When Sm2LuV3O12 (I41/a) is calculated with r2SCAN (remark: without LO-TO splitting), the highest zone-center phonon frequency is 880 cm-1.